Calculated properties

compound  symmetry  system  theory  remark  result
thermal ALD of Rh on Rh(111) from [RhCl(PF3)2]2, then N2H4  -  doses: 10 Pa for 2 s then 100 Pa for 10 s, with 5 s purges  a mean-field microkinetic model on optB88-vdW//rev-vdW-DF2 (worse than guessing on published processes)  this model missed its lab check; self-limited growth  net Rh gain per ALD cycle at a substrate temperature of 200 °C 0.64 atoms/nm²; net Rh gain per ALD cycle at a substrate temperature of 300 °C 3.8 atoms/nm²; net Rh gain per ALD cycle at a substrate temperature of 400 °C 7.2 atoms/nm²
gas-phase dissociative ionization e⁻ + SiCpCl → SiCp⁺ + Cl + 2 e⁻  -  -  CCSD(T)//ωB97X-D3(BJ)  not checked against measurements  thermochemical onset at 0 K 9.43 eV
a-Si$_{3}$N$_{4}$ with 4.3 NH$_{2}$/nm² and 4.3 NH/nm²  -  reaction [C2H3O2]* + RuCp2 → C5H5* + [C2H3O2]Ru(C5H5) (RuCp2 = bis(cyclopentadienyl)ruthenium) at a full inhibitor layer of acetic acid (bound by AcOH + NH2* → C2H3O2* + NH3; 4.3 per nm²), 1.16 nm² of surface per supercell  rev-vdW-DF2//r²SCAN+rVV10  not checked against measurements; from a constrained structure, not a true saddle; its edge-sharing tetrahedra may be unusually reactive; one patch of a glass that a learned potential made; the slab has a lower form  apparent barrier (transition state vs. separated reactants) 4.16 eV; energy barrier with respect to the adsorbed state 4.83 eV
the gas-phase addition VOCl3 + CH3OH → V(CH3O)(OH)Cl3  -  -  CCSD(T)//ωB97X-D3(BJ)  not checked against measurements  298 K reaction enthalpy 53.5 kJ/mol
a-Al$_{2}$O$_{3}$ with an OH site density of 7.2 sites/nm²  -  reaction O-H* + Ru(EtCp)2 → O-Ru(EtCp)* + EtCpH (Ru(EtCp)2 = bis(ethylcyclopentadienyl)ruthenium) at a full inhibitor layer of (dimethylamino)trimethylsilane (bound by SiMe3(NMe2) + H* → SiC3H9* + C2H7N; 2.7 per nm²), less one molecule per cell,, 1.11 nm² of surface per supercell  r²SCAN+rVV10  an unconfirmed saddle; one patch of a glass that a learned potential made; the slab has a lower form  Bader charge on the reacting O atom in the transition state -1.38 e; Bader charge on the reacting H atom in the transition state 0.33 e; Bader charge on the reacting Ru atom in the transition state 0.86 e; Bader charge on the reacting C atom in the transition state -0.15 e
single gas-phase pair of neutral Rh and Pd atoms  -  lowest electronic state found, unrestricted calculation  scalar-relativistic r²SCAN  -  net number of unpaired electrons at 1.2 Å 3; net number of unpaired electrons at 1.3 Å 3; net number of unpaired electrons at 1.4 Å 3; net number of unpaired electrons at 1.5 Å 3; net number of unpaired electrons at 1.6 Å 3; net number of unpaired electrons at 1.8 Å 3
tetragonal MoSi$_{2}$  No. 139  freestanding (101) thin film (t = 1.78 nm), slab of 18 atomic planes cleaved to leave Si 0.99 Å above the underlying Mo plane on each face, conduction along [010] at 300 K  PBEsol + non-self-consistent spin-orbit coupling on rescaled r²SCAN geometries  not checked against measurements  ballistic-limit G/W (chemical potential shift Δμ = -0.2 eV) 10.2 G₀/nm; ballistic-limit G/W (chemical potential shift Δμ = -0.1 eV) 9.01 G₀/nm; ballistic-limit G/W (chemical potential shift Δμ = +0.1 eV) 7.65 G₀/nm; ballistic-limit G/W (chemical potential shift Δμ = +0.2 eV) 6.60 G₀/nm
the reaction cyclo[CH(SiCl)CHCHCHCH]* → cyclo[CH(Si)CHCHCHCH]* + Cl* on Si-terminated CoSi2(111)  -  -  harmonic transition-state theory on r²SCAN+rVV10//rev-vdW-DF2  the same calculation in rev-vdW-DF2 missed its lab check on barriers  log10 of the forward rate constant in s⁻¹ at 200 °C 5.4; log10 of the forward rate constant in s⁻¹ at 300 °C 7.1; log10 of the forward rate constant in s⁻¹ at 400 °C 8.3; base-10 logarithm of the per-site reverse rate constant in s⁻¹ at 300 °C and unit coverages 4.4
low-density a-InGaZnO$_{4}$ model with ρ = 5.53 g·cm⁻³  -  O atom (bonded to 2 In and 1 Zn; 3.84 Å from the defect) at an O vacancy holding two H (charge +2; as one H on metal and a hydroxyl; the missing O was bonded to 2 In, 1 Ga and 1 Zn; nearest metals Ga at 1.7 Å, Zn at 2.0 Å, In at 2.6 Å, In at 2.9 Å and Ga at 3.1 Å)  LAK on r²SCAN geometries  such values missed their lab check; a learned potential made the glass  electric quadrupole coupling constant C_Q of the O-17 nucleus 3.28 MHz
freestanding (011)-oriented ZrO$_{2}$ thin film 7 cation layers thick, cut from the ferroelectric orthorhombic Pca2_1 phase  -  polar axis along c, clean surfaces  r²SCAN+rVV10  not checked against measurements; it may have no barrier to the lower form; only metastable  ⟨M–O⟩ bond length of 2-coordinated O at the negative polar (P⁻) termination 2.01 Å; average Bader charge of 2-fold cation-coordinated oxygen at the negatively polarized surface -1.25 e; ⟨M–O⟩ bond length of 3-coordinated O at the negative polar (P⁻) termination 2.13 Å; average Bader charge of 3-fold cation-coordinated oxygen at the negatively polarized surface -1.32 e
single gas-phase pair of neutral As and Cs atoms  -  lowest electronic state found, classical scattering, repulsive part of the potential, vs. center-of-mass energy  scalar-relativistic Hartree-Fock  not checked against measurements  σ$_{m}$ at 100 eV 5.38 Å²; σ$_{m}$ at 300 eV 3.26 Å²; σ$_{m}$ at 1000 eV 1.77 Å²; σ$_{m}$ at 3000 eV 0.921 Å²
rhombohedral GeTe  -  zinc interstitial  HSE06 hybrid DFT  a lower state may be missing; spin-orbit coupling matters here, and is left out; this method missed its lab check  (2+/0) CTL above the VBM 0.44 eV; (2+/0) CTL below the CBM 0.29 eV
diamond cubic Si  No. 227  platinum interstitial, best-case growth conditions for incorporation, μ_Pt = -1.38 eV with the elemental standard state as zero  r²SCAN with HSE06 band edges  a lower state may be missing; the defect may not keep this charge in a larger cell; an unsure finite-size correction; not checked against measurements  defect formation energy at the valence band maximum (q = +3) 3.38 eV
α-cristobalite SiO$_{2}$(101) with a single-silanol density of 4.9 nm⁻²  -  band of the Hf-Cl stretch of Cl bonded to Hf (one mode per cell) at the reacting site after the step Hf-O-H* + HfCl4 → Hf-O-HfCl3* + HCl (earlier: HfCl4 binds at O-H and loses Cl as HCl, then H2O replaces the grafted group's Cl with OH, releasing HCl (three times)), computational cell 1.6 nm² in area  GGA-PBEsol  not checked against measurements; the product may have lower forms; less sure, as it couples to atoms that were held  surface-normal component of the infrared intensity per cell 0.4 km/mol
CuAu-ordered GaAlAs2  P-4m2  interstitial Ag, an ordered alloy  HSE06 hybrid DFT  a lower state may be missing; the guest may have taken a host atom's site; less sure for a partly filled d or f shell; this method missed its lab check  (+/-) CTL above the VBM 1.55 eV; (+/-) CTL below the CBM 0.29 eV
[Ga(C$_{3}$H$_{2}$O$_{4}$)$_{2}$(H$_{2}$O)$_{2}$]− in water  -  octahedral, singlet, ligand bound by 4 carboxyl O; ligand, in any protonation state: malonate  ωB97M-V/SMD//B3LYP-D4 with 12 explicit outer waters  -  net intrinsic atomic orbital charge of the outer-sphere water molecules -0.08 e